Compound	Symmetry	Case	Functional	Remark	Result	experiment
orthorhombic PbK$_{2}$O$_{3}$	Cmc2$_{1}$	-	DFT-r2SCAN	-	r.m.s. amplitude of vibration of potassium parallel to the a axis at 298 K 0.128 angstrom; √⟨u_b²⟩ of K at 298 K 0.139 angstrom; rms displacement of K along c at 298 K 0.139 angstrom; r.m.s. amplitude of vibration of lead parallel to the a axis at 298 K 0.106 angstrom; √⟨u_b²⟩ of Pb at 298 K 0.106 angstrom; rms displacement of Pb along c at 298 K 0.080 angstrom	-
LaNiO6Te	C2	at 300 K	r²SCAN+U	-	ω at 50% κ$_{ph}$ accumulation (100 nm grains) 77 cm⁻¹; ω at 90% κ$_{ph}$ accumulation (100 nm grains) 270 cm⁻¹	-
orthorhombic MgSrBaP$_{2}$	Cmc2$_{1}$	-	r²SCAN+rVV10 and r²SCAN	-	elastic tensor component C$_{11}$ 98.8 GPa; elastic tensor component C$_{12}$ 31.7 GPa; elastic tensor component C$_{13}$ 25.9 GPa; elastic tensor component C$_{22}$ 81.8 GPa; elastic tensor component C$_{23}$ 31.9 GPa; elastic tensor component C$_{33}$ 59.0 GPa	-
rhombohedral Ta$_{3}$LaSr$_{3}$O$_{12}$	R3m	electrons	r²SCAN + SOC	-	Seebeck coefficient at room temperature and a carrier concentration of 1e+18 cm⁻³ -574 μV K⁻¹; Seebeck coefficient at room temperature and a carrier concentration of 1e+19 cm⁻³ -379 μV K⁻¹; Seebeck coefficient at room temperature and a carrier concentration of 1e+20 cm⁻³ -206 μV K⁻¹; Seebeck coefficient at room temperature and a carrier concentration of 1e+21 cm⁻³ -78 μV K⁻¹	-
monoclinic Ta$_{2}$Ba$_{3}$S$_{8}$	P2/m	-	r²SCAN and r²SCAN+rVV10	has imaginary modes	ε$_{∞}$ 7.02; optical refractive index 2.65; refractive index anisotropy (Δn) 0.092; sub-bandgap reflectance 0.204; electronic part of the polarisability (α$_{el}$) 52.0 Å³ per formula unit; maximum polar-mode LO frequency ω$_{LO}$ 439 cm⁻¹	-
monoclinic SnCdSbP	Cc	-	r²SCAN + SOC	The undoped crystal's own electrons and holes change the coefficient by 10 μV/K or more up to 10¹⁸ per cm³ at 600 K and up to 10¹⁹ at 900 K, and the second set's often at heavier doping and lower temperature too. Those values, of which some even have their sign reversed, hang on the gap, and on giving electrons and holes the same relaxation time. r2SCAN usually makes a gap too narrow. HSE06 gives these bands a gap of 0.56 eV	σ$_{3}$/τ (undoped, 300 K) 0.0042 ×10¹⁸ per Ω m s; σ$_{3}$/τ (undoped, 600 K) 0.14 ×10¹⁸ per Ω m s; σ$_{3}$/τ (undoped, 900 K) 0.56 ×10¹⁸ per Ω m s	-
orthorhombic InLa$_{3}$S$_{6}$	P2$_{1}$2$_{1}$2	-	DFT-r2SCAN	-	average second-order on-site IFC of La atoms 118 N/m; average second-order on-site IFC of In atoms 127 N/m; average second-order on-site IFC of S atoms 96 N/m	-
ZnTe	-	-	DFT-r2SCAN	-	rms displacement of Zn along one axis at 0 K 5.0 pm; rms displacement of Zn along one axis at room temperature 12.8 pm; rms displacement of Te along one axis at 0 K 4.0 pm; rms displacement of Te along one axis at room temperature 11.0 pm	-
Sr2CaS3	P-3m1	-	r²SCAN and r²SCAN+rVV10	-	maximum polar-mode LO frequency ω$_{LO}$ 320 cm⁻¹	-
tetragonal Sr$_{4}$BaTe$_{5}$	I4/mmm	-	r²SCAN+rVV10	-	vibrational Helmholtz free energy at 50 K 16 meV per atom; vibrational Helmholtz free energy at 100 K 8 meV per atom; vibrational Helmholtz free energy at 200 K -22 meV per atom; vibrational Helmholtz free energy at 298 K -65 meV per atom; vibrational Helmholtz free energy at 600 K -241 meV per atom; vibrational Helmholtz free energy at 1000 K -533 meV per atom	-
orthorhombic CuS	Cmcm	-	DFT-r2SCAN	-	r.m.s. amplitude of vibration of copper parallel to the a axis at 298 K 0.130 angstrom; √⟨u_b²⟩ of Cu at 298 K 0.129 angstrom; rms displacement of Cu along c at 298 K 0.163 angstrom; r.m.s. amplitude of vibration of sulfur parallel to the a axis at 298 K 0.114 angstrom; √⟨u_b²⟩ of S at 298 K 0.113 angstrom; rms displacement of S along c at 298 K 0.091 angstrom	-
triclinic V$_{2}$Cu$_{2}$O$_{7}$	P$\bar{1}$	-	DFT-HSE06	-	ε$_{∞}$ 4.45; optical refractive index 2.11; refractive index anisotropy (Δn) 0.145; sub-bandgap reflectance 0.127; electronic part of the polarisability (α$_{el}$) 17.0 Å³ per formula unit	V2Cu2O7 (β, C2/c): refractive index 2.055 (at 589 nm)